Calculated properties

* RbKBaSrI6 [R3]: r2SCAN+D4 (remark: doubtful: it includes the strain energy of another functional's geometry) energy of mixing from K2BaSrI6 and Rb2BaSrI6 in the R3 structure 1.709 meV/atom
* In2Ga4P3As3 [P3m1]: r2SCAN lattice constant a 4.033 Å, lattice constant c 19.86 Å, density 4.904 g/cm³, mean distance to the nearest neighbour 2.431 Å
* Cu2SnTe3 [Imm2], +1.6% biaxial strain in the (001) plane: PBEsol (remark: without LO-TO splitting) top optical phonon 180 cm-1
* ScCoPtAg [Pmmm]: HSE06 computed band gap 0.00 eV
* SnO2 [Pbca], +0.5% biaxial strain in the (001) plane: r2SCAN lowest optical phonon at the zone centre (negative if imaginary) 87.63 cm⁻¹
* ScTiZr6Cu4 [I4mm], +1.2% biaxial strain in the (001) plane: PBEsol (remark: without LO-TO splitting) top optical phonon 248 cm-1
* ZnInAsSe [R3m], -1% biaxial strain in the (0001) plane: HSE06 volume 25.6 Å³/atom
* chalcopyrite CdGeAs2: PBEsol volume 25.0 Å³/atom